Computed values

tetragonal palladium phosphide Pd₄P [I4₁/a, #88], (110) face, 7.2 Å thick layer
functional: PBEsol
E_vac − EF: 4.86 eV

cubic Ta₃Rh intermetallic [Pm3̄n, #223], neutral Rh vacancy defect, Rh-rich case, periodic cell with 32 atoms
functional: r2SCAN
E_form: 5.40 eV

rhombohedral Ir₃Co intermetallic [R3̄m, #166]
functional: MGGAC
net magnetization: 0.49 μB per atom

BeMg2TeSeS [Cm]
functional: r2SCAN+D4
remark: doubtful
hole effective mass mh* harmonically averaged over directions: 0.582 mₑ

hexagonal Hf₄C₂SbAs [P6̄m2, #187], substitutional Zr impurity at the Hf site (site 1 of 2), on 1 of 16 sublattice sites
functional: BEEF-vdW
energy of substitution: -0.05 eV

trigonal europium zinc antimonide EuZn₂Sb₂ [P3̄m1, #164], at a (0001) biaxial strain of -2%, indices referred to the ordered structure's axes
functional: HISS
near-Fermi-level density of states (DOS, window half-width ≈ 0.4 eV): 0.025 states/eV per atom
near-EF spin polarization: 63.86 %
max. atomic spin moment ms: 6.938 μ_B

rhombohedral HfZr₂S₃Se₃ [R3, #146], sheet, 3L
functional: LDA
remark: doubtful
ionization potential (IP): 6.09 eV

CaF2-type CoSi₂, substitutional Ir impurity at the Co site, on 1 of 8 sublattice sites
functional: r2SCAN
unit-cell edge length a: 5.361 Å
average of the 8 shortest interatomic distances from the doping site: 2.428 Å
volume change per atom: 2.619 %